Computed values

Crystal  System  Functional  Remark  ΔE_overall per atom removed [eV]
fluorinated monoclinic HfO2(-111), with 18.3 F per nm²  reaction Hf* + 4 F* + Hacnac(g) → Hf vacancy + HfF3(acnac)(g) + HF(g) (acnac = 4-iminopent-2-en-2-olate) at a top Hf atom (originally bonded to already come out onto the surface, 6.3 Å from its site, and has 6 F), in a rebuilt form of the surface, 1.31 nm² cell  RPBE//r2SCAN+rVV10  r2SCAN+rVV10 missed its lab check on which materials etch; the surface has many rebuilt forms, and lower ones may exist; the surface is metastable, as it has a lower form  1.15